{"compound": "AlVF5", "space_group": "Immm", "method": "r2SCAN+U", "energy above the convex hull [meV/atom]": 34, "ρ_calc [g/cm³]": 3.44}
{"compound": "KTlCdCl4", "space_group": "P21/m, No. 11", "method": "r2SCAN+rVV10", "average Bader charge of K [e]": 0.86, "average Bader charge of Tl [e]": 0.78, "average Bader charge of Cd [e]": 1.12, "average Bader charge of Cl [e]": -0.69}
{"compound": "Ca2Pd4AlSn3", "space_group": "P-4m2, No. 115", "method": "r2SCAN", "Ca 3d PDOS at EF (states/eV/Ca atom)": 0.46, "Pd 4d PDOS at EF (states/eV/Pd atom)": 0.28, "Al 3p PDOS at EF (states/eV/Al atom)": 0.56, "Sn 5s PDOS at EF (states/eV/Sn atom)": 0.045, "Sn 5p PDOS at EF (states/eV/Sn atom)": 0.63}
{"compound": "C8H8Br2", "space_group": "P21/c, No. 14", "method": "r2SCAN+rVV10", "shortest C–H bond length [angstrom]": 1.08, "NN C–C separation [angstrom]": 1.39, "shortest C–Br bond length [angstrom]": 1.90}